Calculated properties

r2SCAN+rVV10 gives a 6-layer stack of BN in Ab Bc Ab Ca Ab Bc stacking (site letters run upward through the stack, cations lowercase and anions uppercase) (remark: not checked against measurements) a wavefunction weight on layer 5 from the bottom at the conduction band edge Ec of 12 % and a wavefunction weight on layer 6 from the bottom at the conduction band edge Ec of 8 %.